First-principles data

monoclinic Rb2Tl8S5 (space group C2/m) was studied in r²SCAN+rVV10, where its magnetic moment equals 0.0 μB/atom.
monoclinic MnFeO3(OH) (space group C2/m) was studied in r²SCAN+rVV10, where its magnetic moment equals 0.3 μB/atom.